Computed values

At the DFT (PBEsol) level, LuScCu2O2S2 (P4mm, #99) shows a hole effective mass mh* harmonically averaged over directions of 0.697 mₑ, an elastic stiffness coefficient c11 of 214.2 GPa, an elastic stiffness coefficient c12 of 70.89 GPa, an elastic stiffness coefficient c13 of 68.51 GPa and an elastic stiffness coefficient c33 of 138.7 GPa.

According to DFT (PBEsol), AlGe3C3N (Pm, #6) has a hole effective mass mh* harmonically averaged over directions of 0.469 mₑ, a Hill shear modulus of 138.6 GPa, an isotropic Young's modulus in the Voigt–Reuss–Hill (VRH) scheme of 332.9 GPa, a largest normal-mode wavenumber at the simulation cell's Brillouin-zone center of 770.7 cm-1, a polycrystalline Poisson's ratio ν (Hill average) of 0.201 and an empirically estimated Vickers hardness of 20.93 GPa.

According to DFT (PBEsol), Cs2SeCl4Br2 (I4/mmm, #139) has a hole effective mass mh* harmonically averaged over directions of 2.061 mₑ, a Hill shear modulus of 6.61 GPa, an isotropic Young's modulus in the Voigt–Reuss–Hill (VRH) scheme of 16.61 GPa, an elastic stiffness coefficient c11 of 21.61 GPa and an elastic stiffness coefficient c12 of 5.58 GPa.

At the DFT (PBEsol) level, Ga2ZnSnN4 (Pm) (remark: doubtful: the gap is so narrow that the bands may be inverted) shows a hole effective mass mh* harmonically averaged over directions of 0.178 mₑ.

At the r2SCAN+D3(BJ) level, C4F12P2 (P-1, #2) (remark: doubtful) shows a hole effective mass mh* harmonically averaged over directions of 3.065 mₑ.

At the r2SCAN+rVV10 level, TlTeH (P-1) (remark: doubtful: it relaxed to a cell whose proportions differ from the given one's by over 8%) shows a hole effective mass mh* harmonically averaged over directions of 2.528 mₑ.

According to DFT-LDA, BaInAs (P3m1, #156) has a hole effective mass mh* harmonically averaged over directions of 0.212 mₑ.

At the r2SCAN meta-GGA level, Hf3PtS7Te (R3m) shows a hole effective mass mh* harmonically averaged over directions of 0.992 mₑ.